When In6WO12 [#148] is calculated with r2SCAN, the band edge's slope at 300 K (conduction edge at a fixed lattice) is -0.25 meV/K, the band edge's zero point shift (conduction edge at a fixed lattice) is -126 meV and the band edge's shift at 300 K (conduction edge at a fixed lattice) is -168 meV.
We ran HSE06 with spin–orbit coupling on MoN2 [#187] and found that its undoped conductivity over relaxation time (a, 600 K) is 5.7e-05 ×10¹⁸ per Ω m s, its undoped conductivity over relaxation time (a, 900 K) is 0.0049 ×10¹⁸ per Ω m s, its undoped conductivity over relaxation time (c, 600 K) is 4.1e-05 ×10¹⁸ per Ω m s and its undoped conductivity over relaxation time (c, 900 K) is 0.0035 ×10¹⁸ per Ω m s.
We ran r2SCAN on La2SiO5 [P21/c] (remark: without LO-TO splitting) and found that its highest zone-center phonon frequency is 995 cm-1.
We ran r2SCAN+rVV10 on Ag2CuTaTe4 [#111] and found that its nearest neighbours (Cu–Te) is 2.56 Å, its nearest neighbours (Ta–Te) is 2.68 Å and its nearest neighbours (Ag–Te) is 2.75 Å.
We ran r2SCAN+rVV10 and r2SCAN on Ag3TaSe3S [#160] (remark: signs depend on the cell's orientation) and found that its piezoelectric strain coefficient (d15) is 4.8 pC/N, its piezoelectric strain coefficient (d22) is 3.5 pC/N, its piezoelectric strain coefficient (d31) is 2.6 pC/N and its piezoelectric strain coefficient (d33) is -5.0 pC/N.
We ran r2SCAN+U on CaLaBiFeO6 [#7] and found that its mean phonon frequency (Ca) is 191 cm-1, its mean phonon frequency (La) is 124 cm-1, its mean phonon frequency (Bi) is 132 cm-1, its mean phonon frequency (Fe) is 234 cm-1 and its mean phonon frequency (O) is 334 cm-1.
We ran r2SCAN+U+rVV10 on Rb4MnBr6 [#167] (300 K) and found that its lattice thermal conductivity within one 100 nm grain (a) is 0.36 W/(m K), its lattice thermal conductivity within one 100 nm grain (b) is 0.36 W/(m K) and its lattice thermal conductivity within one 100 nm grain (c) is 0.48 W/(m K).
When SrCaZnAsP [#36] (600 K) is calculated with r2SCAN, the frequency below which heat is carried (50%) is 50 cm-1 and the frequency below which heat is carried (90%) is 153 cm-1.
We ran r2SCAN on YIn(PO4)2 [#119] and found that its highest phonon frequency is 1186 cm-1, its highest longitudinal phonon frequency at gamma is 1186 cm-1, its mean phonon frequency is 478 cm-1, its Debye temperature of the mean phonon frequency is 917 K, its widest phonon gap is 281 cm-1 and its zero point energy is 88.9 meV/atom.
When free holes in ordered In0.5Ga0.25Al0.25Te [#5] is calculated with r2SCAN with spin–orbit coupling (remark: The undoped crystal's own electrons and holes change the coefficient by 10 μV/K or more up to 10¹⁹ per cm³ at 600 K and up to 10²⁰ at 900 K, and the second set's often at heavier doping and lower temperature too. Those values, of which some even have their sign reversed, hang on the gap, and on giving electrons and holes the same relaxation time. r2SCAN usually makes a gap too narrow. HSE06 gives these bands a gap of 0.70 eV), the Seebeck coefficient at 600 K (doping 1e+18 per cm³) is -67 μV/K, the Seebeck coefficient at 600 K (doping 1e+19 per cm³) is 394 μV/K, the Seebeck coefficient at 600 K (doping 1e+20 per cm³) is 254 μV/K and the Seebeck coefficient at 600 K (doping 1e+21 per cm³) is 91 μV/K.
We ran r2SCAN with spin–orbit coupling on BaSi [#63] (remark: The undoped crystal's own electrons and holes change the coefficient by 10 μV/K or more up to 10²⁰ per cm³ at 300 K, up to 10²⁰ at 600 K and up to 10²¹ at 900 K, and the second set's often at heavier doping and lower temperature too. Those values, of which some even have their sign reversed, hang on the overlap, and on giving electrons and holes the same relaxation time. r2SCAN can close a real gap. HSE06 gives these bands no gap) and found that its undoped Seebeck coefficient (a, 300 K) is -1 μV/K, its undoped Seebeck coefficient (a, 600 K) is 0 μV/K, its undoped Seebeck coefficient (a, 900 K) is -4 μV/K, its undoped Seebeck coefficient (b, 300 K) is -41 μV/K, its undoped Seebeck coefficient (b, 600 K) is -81 μV/K and its undoped Seebeck coefficient (b, 900 K) is -112 μV/K.
We ran r2SCAN+rVV10 on In6Se3S2 [#166] and found that its mean phonon frequency (In) is 83 cm-1, its mean phonon frequency (Se) is 121 cm-1 and its mean phonon frequency (S) is 164 cm-1.